Calculated properties

monoclinic In2AlAs2Sb (Cm, #8) by DFT (PBEsol) (remark: without LO-TO splitting) => highest zone-center phonon frequency 337 cm⁻¹